crystal; space group; system; experiment; method; result
A15 V3Sb; Pm-3n; -; a = 4.932 Å (A15); r2SCAN; length of lattice vector a 4.905 angstrom
Ba2Fe2OSe2F2(100) surface; I4/mmm, #139; 6.2 Å slab; -; PBEsol; surface energy 0.7 J/m^2